SrHfZr2N4 (R3m, rhombohedral)
functional: r²SCAN
ΔE_f: -1.78 eV per atom

K2ZnAlAs2Cl (I-4m2, tetragonal)
functional: r²SCANh
ΔE_f: -1.07 eV per atom